Computed values

At the r2SCAN+rVV10 level, Hf-substituted perovskite BaZrO3 (6 Hf on Zr sites per 8 formula units) (one special quasirandom structure, stress-free, space group P4/mmm) (remark: not checked against measurements) shows a computed band gap of 4.00 eV.
According to DFT-PBEsol, Mg,Ta co-doped antipolar orthorhombic Pbca Hf0.5Zr0.5O2 with 6.25% Mg and 12.5% Ta on the cation sites (zero pressure, one Hf13Zr13Ta4Mg2O64 SQS) (remark: not checked against measurements) has a computed band gap (counting any defect levels) of 3.28 eV.
According to DD-PBE0 on r2SCAN+rVV10 geometries, perovskite BaTiO3 with 1 In substituting for Ti and 1 H interstitial per 8 formula units (most stable configuration found, fully relaxed cell, P1 symmetry) (remark: not checked against measurements) has a computed band gap of 4.06 eV.
At the HSE06 on r2SCAN+rVV10 geometries level, the nonpolar orthorhombic Pbcn polymorph of Hf0.5Zr0.5O2 at cation fractions of 9.38% Sc and 9.38% V (zero pressure, one Hf13Zr13Sc3V3O64 SQS) (remark: not checked against measurements) shows a computed band gap (counting any defect levels) of 3.64 eV.
At the DFT (LDA) level, Al,V-codoped polar orthorhombic HfO2 (Pca2₁) with 3.12% Al and 3.12% V on the cation sites (zero pressure, one Hf30AlVO64 SQS) (remark: not checked against measurements) shows a computed band gap (counting any defect levels) of 1.56 eV.
At the HSE06 on r2SCAN+rVV10 geometries level, phosphorus-substituted Al0.67Sc0.33N in the wurtzite structure at an anion-site concentration of 4.17% (zero pressure, one Al32Sc16P2N46 SQS) (remark: this method missed its lab check) shows a computed band gap (counting any defect levels) of 3.35 eV.
According to HSE06 on r2SCAN+rVV10 geometries, wurtzite GaN alloyed with Mg and Ge at 16.7% and 16.7% of the cation sites, respectively (zero pressure, one Ga32Mg8Ge8N48 SQS) (remark: this method missed its lab check) has a computed band gap (counting any defect levels) of 2.52 eV.
At the HSE06 on r2SCAN+rVV10 geometries level, polar orthorhombic (Pca21) HfO2 with Eu on 6.25% of the cation sites and compensating vacancies on 1.56% of the O sites (stress-free, one quasi-random Hf30Eu2O63 cell, lowest unconstrained path found for polarization reversal in 32 formula units) (remark: 4f levels left out) shows a computed band gap (at the transition state) of 5.04 eV.